Simulation summary

Compound & Symmetry & Case & Theory & Remark & Result \\
\hline
SrAg6In4 & P3 & Tl substituting for In (11-fold site), 1 in 12 & AM05 & - & density of states within about 0.4 eV of the Fermi level 0.387 states/eV per atom \\
cubic Cu4Cd3SnBi4 & P-43m & - & MS-PBEl & - & density of states within about 0.4 eV of the Fermi level 0.344 states/eV per atom; energy of mixing from CuSnBi and CuCdBi in the F-43m structure 8.373 meV/atom \\
Zr3TiN & R-3m & Fe substituting for Ti, 1 in 7 & DFT (r2SCAN) & doubtful: the cells may be in different spin or electronic states, so their differences needn't come from the stated change & density of states within about 0.4 eV of the Fermi level 0.808 states/eV per atom; net spin moment of the cell 7.88 μB \\
Hf4Ru7Ge6 & Im-3m & - & DFT (r2SCAN) & doubtful: the average over energy may be far from the value at the Fermi level itself, and can even change the other way & density of states within about 0.4 eV of the Fermi level 0.463 states/eV per atom \\
Co3PdNi4 & R3m & - & DFT (r2SCAN) & - & density of states within about 0.4 eV of the Fermi level 1.048 states/eV per atom; spin polarisation near the Fermi level -72.42 %; largest spin moment on one atom 2.046 μB \\
Sc6Co3AsP2 & C2 & - & r2SCAN+rVV10 & - & density of states within about 0.4 eV of the Fermi level 0.657 states/eV per atom; energy of mixing from Sc2CoAs and Sc2CoP in the Amm2 structure 2.463 meV/atom \\
monoclinic Ag6Al & C2/m & gold dopant on a silver site (next to 11 Ag and 1 Al), 1 of 24 replaced & BEEF-vdW & - & density of states within about 0.4 eV of the Fermi level 0.271 states/eV per atom \\
trigonal Hf3Ti3GeSi2 & P31m & zirconium dopant on a hafnium site, 1 of 9 replaced & MVS & - & density of states within about 0.4 eV of the Fermi level 0.526 states/eV per atom \\